Q: What does HSE06 give for a Be-for-In substitution (Be_{In}) in InAl3As4 in No. 215 (atomically ordered alloy)?
A: The nearest-neighbour Be–As distance, charge state -1 is 2.31 Å and the beryllium displacement from the lattice site in the -1 charge state is 0.01 Å.